With DFT-HSE06, we obtain for the Ga-O pair (Ga(Si)–O(i)) in 4H-SiC in P63mc, hexagonal (remark: shallow levels aren't counted) a highest thermodynamically stable charge state of 1 e and a lower limit of the stable charge-state range of -3 e.